Calculations on BeSr2Sb2 (Ibam) (temperature: 300) with Boltzmann equation in PET-MAD, on a structure that the potential relaxed and DFT didn't yield a share of the lattice thermal conductivity that is tunnelling between modes at 300 K by the Boltzmann equation in a learned potential of 3.93 %, a share of the heat-carrying phonons' scattering that is by four-phonon collisions at 300 K by the Boltzmann equation in a learned potential of 12.6 %, a free path beyond which half of the heat is carried at 300 K by the Boltzmann equation in a learned potential of 15.7 nm, a lattice thermal conductivity along a at 300 K by the Boltzmann equation in a learned potential of 2.64 W/(m K), a lattice thermal conductivity along b at 300 K by the Boltzmann equation in a learned potential of 3.41 W/(m K) and a lattice thermal conductivity along c at 300 K by the Boltzmann equation in a learned potential of 3.83 W/(m K). With Boltzmann equation in PET-MAD, on a structure that the potential relaxed and DFT didn't, we obtain for AuTlS2 (P4212) (temperature: 300) a share of the lattice thermal conductivity that is tunnelling between modes at 300 K by the Boltzmann equation in a learned potential of 3.20 %, a share of the heat-carrying phonons' scattering that is by four-phonon collisions at 300 K by the Boltzmann equation in a learned potential of 27.5 %, a free path beyond which half of the heat is carried at 300 K by the Boltzmann equation in a learned potential of 10.0 nm, a lattice thermal conductivity along a at 300 K by the Boltzmann equation in a learned potential of 0.35 W/(m K), a lattice thermal conductivity along b at 300 K by the Boltzmann equation in a learned potential of 0.35 W/(m K) and a lattice thermal conductivity along c at 300 K by the Boltzmann equation in a learned potential of 6.09 W/(m K). Calculations on alpha-Al2O3 (R-3c) (temperature: 300) with Boltzmann equation in PET-MAD, on a structure that the potential relaxed and DFT didn't yield a share of the lattice thermal conductivity that is tunnelling between modes at 300 K by the Boltzmann equation in a learned potential of 2.29 %, a share of the heat-carrying phonons' scattering that is by four-phonon collisions at 300 K by the Boltzmann equation in a learned potential of 3.9 %, a free path beyond which half of the heat is carried at 300 K by the Boltzmann equation in a learned potential of 38.4 nm, a lattice thermal conductivity along a at 300 K by the Boltzmann equation in a learned potential of 29.96 W/(m K), a lattice thermal conductivity along b at 300 K by the Boltzmann equation in a learned potential of 29.96 W/(m K) and a lattice thermal conductivity along c at 300 K by the Boltzmann equation in a learned potential of 33.92 W/(m K). As measured, it has a thermal conductivity of 0.3 W/(cm K) (corundum, in the basal plane, 298 K) and a thermal conductivity of 0.33 W/(cm K) (corundum, along c, 298 K).